Computed values

Calculations on monoclinic CdH₂S₂O₈ (P2₁/c) with r²SCAN+rVV10 yield a mean atomic volume of 11.2 Å³ per atom.